## MgMnSe2 (space group R3m)
r²SCAN+rVV10 shifted to the HSE06 gap results
refractive index in the long-wavelength limit: 2.22
electronic dielectric constant: 4.94
589 nm refractive index: 2.34
double refraction at long wavelengths: 0.045
Δn at 589 nm: 0.067
Abbe number (ν_d): 13

## Ca2Al(SO4)2ClF2·4H2O (space group I4/m)
r²SCAN shifted to the HSE06 gap results
refractive index in the long-wavelength limit: 1.54
electronic dielectric constant: 2.38
589 nm refractive index: 1.55
double refraction at long wavelengths: 0.051
Δn at 589 nm: 0.053
Abbe number (ν_d): 76

## O12RbSe2V3 (space group P63)
r²SCAN shifted to the HSE06 gap results
refractive index in the long-wavelength limit: 2.09
electronic dielectric constant: 4.38
589 nm refractive index: 2.17
double refraction at long wavelengths: 0.275
Δn at 589 nm: 0.308
Abbe number (ν_d): 19

## C7H7NO4S (space group P21/c)
r²SCAN+rVV10 shifted to the HSE06 gap results
refractive index in the long-wavelength limit: 1.79
electronic dielectric constant: 3.21
589 nm refractive index: 1.85
double refraction at long wavelengths: 0.256
Δn at 589 nm: 0.278
Abbe number (ν_d): 19

## β1-F6K2Th
r²SCAN shifted to the HSE06 gap results
refractive index in the long-wavelength limit: 1.50
electronic dielectric constant: 2.24
589 nm refractive index: 1.50
double refraction at long wavelengths: 0.003
Δn at 589 nm: 0.003
Abbe number (ν_d): 97
experimental value: F6K2Th (phase not stated): refractive index = 1.488 (at 589 nm, middle principal value)

## BaBiFS2 (space group P4/nmm)
r²SCAN shifted to the HSE06 gap + spin-orbit coupling results
refractive index in the long-wavelength limit: 3.44
electronic dielectric constant: 11.8
589 nm refractive index: 3.68
double refraction at long wavelengths: 1.213
Δn at 589 nm: 1.198
direct absorption edge (α = 1 μm⁻¹): 0.85 eV

## P3RhSi3 (space group P21)
r²SCAN shifted to the HSE06 gap results
refractive index in the long-wavelength limit: 3.72
electronic dielectric constant: 13.9
589 nm refractive index: 4.66
double refraction at long wavelengths: 0.081
Δn at 589 nm: 0.284
direct absorption edge (α = 1 μm⁻¹): 2.09 eV

## BaCoLa2O5 (space group Immm)
r²SCAN+U shifted to the HSE06 gap results
refractive index in the long-wavelength limit: 2.07
electronic dielectric constant: 4.27
589 nm refractive index: 2.12
double refraction at long wavelengths: 0.037
Δn at 589 nm: 0.044
Abbe number (ν_d): 30

## La2MoO12Te3 (space group Pnma)
r²SCAN shifted to the HSE06 gap results
refractive index in the long-wavelength limit: 2.00
electronic dielectric constant: 4.00
589 nm refractive index: 2.05
double refraction at long wavelengths: 0.011
Δn at 589 nm: 0.011
Abbe number (ν_d): 28

## Cl2Fr3I (space group P-3m1)
r²SCAN+rVV10 shifted to the HSE06 gap results
refractive index in the long-wavelength limit: 1.67
electronic dielectric constant: 2.79
589 nm refractive index: 1.70
double refraction at long wavelengths: 0.008
Δn at 589 nm: 0.010
Abbe number (ν_d): 34

## Au2Cs2Te4Ti (space group C222)
r²SCAN+rVV10 shifted to the HSE06 gap results
refractive index in the long-wavelength limit: 2.78
electronic dielectric constant: 7.71
589 nm refractive index: 3.81
double refraction at long wavelengths: 0.138
Δn at 589 nm: 0.348
direct absorption edge (α = 1 μm⁻¹): 1.92 eV

## Br4Pt (space group P2/c)
r²SCAN+rVV10 shifted to the HSE06 gap results
refractive index in the long-wavelength limit: 2.73
electronic dielectric constant: 7.45
589 nm refractive index: 3.76
double refraction at long wavelengths: 0.074
Δn at 589 nm: 0.501
direct absorption edge (α = 1 μm⁻¹): 2.00 eV